Calculated properties

Task: estimate the r2SCAN+rVV10 result for Sn₄PdHg₃Ag₈Se₁₆ in Cm, monoclinic.
Answer: formation energy -0.23 eV/atom